{"formula": "TS of the ligand exchange SiCl4(g) + SiH3N(CH3)2(g) → SiCl3N(CH3)2(g) + SiH3Cl(g)", "case": "singlet path", "xc": "ωB97X-D3(BJ)", "breaking Si–Cl bond length [Å]": 2.44, "Mayer bond order (MBO) of the Si–Cl bond being broken": 0.54, "breaking Si–N bond length [Å]": 1.98, "Mayer bond order (MBO) of the Si–N bond being broken": 0.66, "Si···N separation in the nascent bond [Å]": 1.84, "Mayer bond order (MBO) of the Si–N bond being formed": 0.87}
{"formula": "SiHMe3 adsorbed on fluorinated monoclinic ZrO2(-111), with 18.0 F per nm²", "case": "coverage 0.75 per nm², intact", "xc": "RPBE-D3//r2SCAN+rVV10", "remark": "not checked against measurements; the surface is metastable, as it has a lower form; a bond of the surface opens", "adsorption energy (negative if bound) [eV]": -0.68}